1. Ti substituting for Al at the coincidence interface of Al$_3$Sc(111) with Ta-terminated WC-type TaN(0001), one solute atom per 0.87 nm², matched at 1:4 surface cells, rotated by 0°, TaN strained by -1.6% and -1.6%: r2SCAN (remark: this method missed its lab check; an idealized interface, with no sites tried inside the TaN; the host has moments that may be an artifact; the conductor would break within itself first) ΔW$_{sep}$ per solute atom (Rice-Wang), solute on the TaN fracture surface, negative for embrittlement 0.23 eV, change in interfacial work of separation ΔW$_{sep}$ per area, solute on the TaN side after fracture 0.04 J m-2
2. Ag at the Ru/Ti coincidence interface (Ru(0001) ∥ Ti(0001)), one solute atom per 1.01 nm², matched at 16:13 surface cells, rotated by 13.9°, Ti strained by 2.2% and 2.2%: r2SCAN (remark: this method missed its lab check; an idealized interface, with no sites tried inside the Ti; a lower structure may exist; the conductor would break within itself first) ΔW$_{sep}$ per solute atom (Rice-Wang), solute on the Ru fracture surface, negative for embrittlement -1.14 eV, W$_{sep}$(segregated) − W$_{sep}$(clean), solute on the Ru free surface -0.18 J m-2
3. interstitial B at the Σ11 (113)[1-10] symmetric tilt grain boundary in fluorite CoSi2, one solute atom per 0.94 nm²: PBEsol (remark: not checked against measurements; it's nearly two separate defects in one place; on the faces it's nearly two separate defects; the fracture surfaces are metastable; may depend strongly on the coverage; a host atom has crossed to the other face) Rice-Wang change in work of separation per solute atom, solute left in its as-cleaved position (negative if embrittling) 0.41 eV
4. Zn→Rh substitution (Zn in place of Rh) at the Σ3 (111)[1$\bar{1}$0] symmetric tilt GB in CsCl-structure RhAl, one solute atom per 0.61 nm²: RPBE (remark: not checked against measurements; the fracture surfaces are metastable) Rice-Wang change in work of separation per solute atom, solute left in its as-cleaved position (negative if embrittling) -0.76 eV
5. Si at the Ir(111)/α-Al$_2$O$_3$(0001) coincidence interface with Al-terminated α-Al$_2$O$_3$, one solute atom per 0.77 nm², matched at 3:1 surface cells, rotated by 30°, Al2O3 strained by -1.1% and -1.1%: PBEsol (remark: the same calculation in r2SCAN missed its lab check; an idealized interface, with no sites tried inside the Al2O3; the cell's two interfaces act on each other across the thin layer) ΔW$_{sep}$ per solute atom (Rice-Wang), solute on the Ir fracture surface, negative for embrittlement 0.61 eV
6. Ti substituting for Mo at the coincidence interface of tetragonal MoSi2(110) with Si-terminated 3C-SiC(111), one solute atom per 0.71 nm², matched at 4:9 surface cells, rotated by 0.1°, SiC strained by -2% and -2.3%: r2SCAN (remark: this method missed its lab check; an idealized interface, with no sites tried inside the SiC; includes a transfer of charge that parted faces wouldn't have) ΔW$_{sep}$ per solute atom (Rice-Wang), solute on the SiC fracture surface, negative for embrittlement 1.92 eV, change in interfacial work of separation ΔW$_{sep}$ per area, solute on the SiC side after fracture 0.43 J m-2
7. Mo replacing Ni at the coincidence interface between NiAl(110) and Ru(0001), one solute atom per 0.93 nm², matched at 8:15 surface cells, rotated by 30°, Ru strained by -0.2% and -2.2%: PBEsol (remark: the same calculation in r2SCAN missed its lab check; an idealized interface, with no sites tried inside the Ru; the conductor would break within itself first) ΔW$_{sep}$ per solute atom (Rice-Wang), solute on the NiAl fracture surface, negative for embrittlement 0.67 eV
8. Ta segregant at the Ti-terminated Rh(111)/TiN(111) coincidence interface, one solute atom per 1.00 nm², matched at 16:13 surface cells, rotated by 13.9°, TiN strained by -0.4% and -0.4%: r2SCAN (remark: this method missed its lab check; an idealized interface, with no sites tried inside the TiN; the conductor would break within itself first) ΔW$_{sep}$ per solute atom (Rice-Wang), solute on the TiN fracture surface, negative for embrittlement 4.14 eV, change in interfacial work of separation ΔW$_{sep}$ per area, solute on the TiN side after fracture 0.66 J m-2
9. W-for-Si substitution at the coherent TiSi$_2$(C54)(001)/O-terminated SiO$_2$(α-quartz)(0001) interface, one solute atom per 0.59 nm², matched at 1:1 surface cells, rotated by 0.1°, SiO2 strained by -2.9% and -3.4%, with a the shortest axis and c the longest: RPBE (remark: the same calculation in r2SCAN missed its lab check; an idealized interface, with no sites tried inside the SiO2; may depend strongly on the coverage; the conductor would break within itself first; the fracture surfaces are metastable; the bare oxygen-rich face may have a lower form) ΔW$_{sep}$ per solute atom (Rice-Wang), solute on the TiSi$_2$ fracture surface, negative for embrittlement -0.38 eV
10. Ir(111)/Si-terminated 3C-SiC(111) coincidence interface containing Zn, one solute atom per 0.77 nm², matched at 4:3 surface cells, rotated by 30°, SiC strained by 1.9% and 1.9%: PBEsol (remark: the same calculation in r2SCAN missed its lab check; an idealized interface, with no sites tried inside the SiC; the conductor would break within itself first; includes a transfer of charge that parted faces wouldn't have) ΔW$_{sep}$ per solute atom (Rice-Wang), solute on the SiC fracture surface, negative for embrittlement -0.61 eV
11. C at the Σ3 (110) twist grain boundary in bcc W, one solute atom per 0.85 nm²: PBEsol (remark: only its sign in r2SCAN was checked against measurements) Δ(2γ_int) per solute atom in the Rice-Wang model, solute at its most stable site on either fracture surface (negative = embrittling) -0.60 eV
12. Ti replacing Sc at the coincidence interface between Al$_3$Sc(111) and Ru(0001), one solute atom per 0.87 nm², matched at 3:13 surface cells, rotated by 16.1°, Ru strained by 2.7% and 2.7%: RPBE (remark: the same calculation in r2SCAN missed its lab check; an idealized interface, with no sites tried inside the Ru; the conductor would break within itself first) ΔW$_{sep}$ per solute atom (Rice-Wang), solute on the Al$_3$Sc fracture surface, negative for embrittlement 0.11 eV
13. Ta substituting for Si at the Σ5 (310)[001] symmetric tilt grain boundary in fluorite NiSi2, one solute atom per 0.92 nm²: PBEsol (remark: not checked against measurements; may depend strongly on the coverage; the fracture surfaces are metastable; the cut leaves faces that lie above the crystal's plain ones) Δ(2γ_int) per solute atom in the Rice-Wang model, solute at its most stable site on either fracture surface (negative = embrittling) 0.85 eV
14. V at the coincidence interface of Ru(0001) with β-Si3N4(0001), one solute atom per 1.58 nm², matched at 25:3 surface cells, rotated by 30°, Si3N4 strained by 2.6% and 2.6%: RPBE (remark: the same calculation in r2SCAN missed its lab check; an idealized interface, with no sites tried inside the Si3N4; the fracture surfaces are metastable; includes a transfer of charge that parted faces wouldn't have) ΔW$_{sep}$ per solute atom (Rice-Wang), solute on the Si$_3$N$_4$ fracture surface, negative for embrittlement 0.62 eV
15. scandium at the Σ5 (001) twist grain boundary in face-centered cubic copper, one solute atom per 0.64 nm²: PBEsol (remark: only its sign in r2SCAN was checked against measurements; may depend strongly on the coverage) Δ(2γ_int) per solute atom in the Rice-Wang model, solute at its most stable site on either fracture surface (negative = embrittling) -0.02 eV
16. Zr at the coincidence interface of Rh(111) with Al-terminated α-Al2O3(0001), one solute atom per 0.75 nm², matched at 3:1 surface cells, rotated by 30°, Al2O3 strained by -2.2% and -2.2%: PBEsol (remark: the same calculation in r2SCAN missed its lab check; an idealized interface, with no sites tried inside the Al2O3; the cell's two interfaces act on each other across the thin layer; a lower structure may exist; a lower, rearranged form isn't counted) ΔW$_{sep}$ per solute atom (Rice-Wang), solute on the Rh fracture surface, negative for embrittlement -0.03 eV